DFT-r2SCAN gives ZrB (zirconium monoboride) [R-3m] a surface energy of the easiest face's energetically favored termination at the upper limit of the B chemical potential of 1.76 J m-2 and a work function of the most stable termination of the lowest-energy surface in the B-rich limit of 4.71 eV. DFT-r2SCAN gives Nb3B2 [P4/mbm] a surface energy of the easiest face's energetically favored termination at the upper limit of the B chemical potential of 2.95 J m-2.